BaHgS2 in R-3m / GW (G0W0 from r2SCAN) / theoretical band gap: 4.23 eV